{"compound": "adsorbate-free Ir(111)", "system": "surface Ir atom (bonded to 9 Ir, and to N of the adsorbate; 0.1 Å above the adsorbate-free surface's top heavy atom; one of 3 alike) beside adsorbed atomic N, coverage 0.98 per nm²", "method": "r2SCAN on r2SCAN+rVV10 geometries", "ground-state partial charge on Ir from Bader analysis [e]": 0.19, "Q_Bader of Ir (final state, incl. core-hole charge) [e]": 0.02}
{"compound": "single Ir atom on freestanding 1H-phase WSe₂ monolayer with two Se vacancies on opposite faces at nearest sites", "system": "where it lands", "method": "r2SCAN+rVV10", "Ir Bader charge [e]": -0.51, "Hirshfeld-partitioned spin magnetization on Ir [μB]": 0.77, "net spin magnetization [μB]": 1, "shortest iridium–tungsten distance [angstrom]": 2.52}